DFT results

Crystal & Space group & System & Theory & Remark & Formation enthalpy [eV] \\
\hline
Ag$_{5}$InF$_{8}$ & I$\bar{4}$, No. 82 & neutral O at an interstitial site (O$_\text{i}$), 28-atom cell, from the pure elements & r²SCAN+D3(BJ)-ATM & - & 1.9 \\
ZrWN2 & P-6m2 & neutral N interstitial, 32-atom cell, from the pure elements & DFT (r2SCAN) & - & -1.6 \\
AgCuHgGeSe$_{4}$ & I$\bar{4}$, No. 82 & neutral missing Se atom (v$_\text{Se}$), 32-atom cell, from the pure elements & PET-OMAD-S (machine-learned potential) & - & 1.5 \\
Cd$_{2}$Zn$_{3}$S$_{2}$Te$_{3}$ & R3m, No. 160 & neutral native Zn interstitial (Zn$_\text{i}$), 30-atom cell, from the pure elements & MS-PBEl & doubtful: it includes the strain energy of another functional's geometry & 1.2 \\
Cd3ZnSe4 & P-43m & neutral Zn-on-Cd antisite, 32-atom cell, from the pure elements & PET-OMAD-S (machine-learned potential) & - & -0.1 \\
BaMgO$_{2}$ & P3$_{1}$21, No. 152 & neutral missing O atom (v$_\text{O}$), 36-atom cell, from the pure elements & WC & doubtful: it includes the strain energy of another functional's geometry & 6.1 \\
CsKIn2Pb2 & P4mm & neutral Cs interstitial, 24-atom cell, from the pure elements & PET-OMat-S (machine-learned potential) & - & 0.8 \\
CaLa$_{2}$Ru & C2/m, No. 12 & neutral H at an interstitial site (H$_\text{i}$), 24-atom cell, from the pure elements & DFT (PBEsol) & - & -0.8 \\
Ta2CSi & P63/mmc & neutral C-on-Si antisite, 32-atom cell, from the pure elements & MACE-MPA-0 (machine-learned potential) & - & 2.3 \\
K$_{2}$PdF$_{4}$ & P4/mmm, No. 123 & neutral missing Pd atom (v$_\text{Pd}$), 28-atom cell, from the pure elements & DFT (PBEsol) & doubtful & 3.5 \\
U$_{2}$AsN$_{2}$ & P$\bar{3}$m1, No. 164 & neutral missing N atom (v$_\text{N}$), 30-atom cell, from the pure elements & PET-OMat-S (machine-learned potential) & - & 3.6 \\
Cd2Hg2STe3 & Pmm2 & neutral Hg vacancy (next to 4 Te), 32-atom cell, from the pure elements & PBEsol+D3(BJ) & doubtful: it includes the strain energy of another functional's geometry & 1.9 \\
Ge$_{3}$Si$_{11}$ & Cm, No. 8 & neutral missing Si atom (v$_\text{Si}$) (site 2 of 11), 28-atom cell, Si-rich & DFT (PBEsol) & - & 3.4 \\
PbCd5S2Se4 & Cm & neutral H interstitial, 36-atom cell, from the pure elements & DFT (PBEsol) & - & 1.1 \\
La$_{4}$NP$_{2}$Bi & Cmcm, No. 63 & neutral missing La atom (v$_\text{La}$) (next to 2 N), 32-atom cell, from the pure elements & DFT (PBEsol) & doubtful: it relaxed to a cell whose proportions differ from the given one's by over 8% & 5.9 \\
Mo$_{3}$VS$_{5}$Se$_{3}$ & P3m1, No. 156 & neutral missing Se atom (Va$_\text{Se}$) (site 2 of 3), 36-atom cell, from the pure elements & DFT-LDA & doubtful: it includes the strain energy of another functional's geometry & 2.9 \\
Ge$_{2}$OF$_{4}$ & Cc, No. 9 & neutral missing F atom (v$_\text{F}$) (site 4 of 4), 28-atom cell, from the pure elements & hybrid DFT (HSE06) & doubtful: it includes the strain energy of another functional's geometry & 4.2 \\
CoPt$_{6}$Ni$_{5}$ & P4/mmm, No. 123 & neutral missing Ni atom (v$_\text{Ni}$) (site 3 of 3), 48-atom cell, from the pure elements & r²SCAN+rVV10 & doubtful: it includes the strain energy of another functional's geometry & 1.3 \\
In$_{2}$Ga$_{5}$P$_{4}$As$_{3}$ & Cm, No. 8 & neutral missing Ga atom (v$_\text{Ga}$) (site 4 of 5), 28-atom cell, from the pure elements & vdW-DF3-opt1 & doubtful: it includes the strain energy of another functional's geometry & 3.7 \\
Li$_{2}$Cd$_{2}$PSb & R3m, No. 160 & neutral native Cd interstitial (Cd$_\text{i}$), 24-atom cell, from the pure elements & PBEsol+D3 & doubtful: it includes the strain energy of another functional's geometry & 1.5 \\
Hf3ZrC2N2 & C2/m & neutral C vacancy, 32-atom cell, from the pure elements & PET-OMAD-S (machine-learned potential) & - & 2.0 \\
Ca$_{2}$Pt$_{7}$CuP$_{3}$ & I$\bar{4}$m2, No. 119 & neutral missing Pt atom (v$_\text{Pt}$) (site 2 of 4), 26-atom cell, from the pure elements & DFT (PBEsol) & - & 1.7 \\
Mg$_{3}$MnN$_{3}$ & P3, No. 143 & neutral missing Mn atom (v$_\text{Mn}$), 42-atom cell, from the pure elements & PET-OMat-S (machine-learned potential) & - & 2.8 \\
RuCuAl$_{4}$ & P4/mmm, No. 123 & neutral missing Cu atom (v$_\text{Cu}$), 24-atom cell, from the pure elements & DFT (r2SCAN) & - & 1.1 \\